With HISS, we obtain for an O vacancy with 2 H atoms added near the interface between SiO2 and the polar faces of GaN (1.4 Å into the amorphous SiO2 from interface 2, the N face, (000-1), of GaN against SiO2) (remark: one site in one model; includes a wider rearrangement of the stack; the same calculation in HSE06 missed its lab check) a thermodynamic charge transition level ε(+2/0) referenced to the GaN valence band maximum of 2.70 eV.